DFT results

* RhSi (Pnma), P on Si's site near Si on Rh's site: r2SCAN (remark: not checked against measurements) formation energy referenced to P substituting for Rh -0.25 eV